Computed values

compound & system & functional & remark & equilibrium charge state for E$_{F}$ = E$_{VBM}$ of a-InGaZn$_{4}$O$_{7}$ [e] & q(E$_{F}$ = E$_{CBM}$), a-InGaZn$_{4}$O$_{7}$ [e] \\
\hline
C_O near the a-Al$_{2}$O$_{3}$/a-InGaZn$_{4}$O$_{7}$ interface & a-Al$_{2}$O$_{3}$ side of interface 1, d = 0.3 Å & TASK & one site in one model; shallow levels aren't counted; includes a wider rearrangement of the stack; its depth differs with its charge & 6 & -2 \\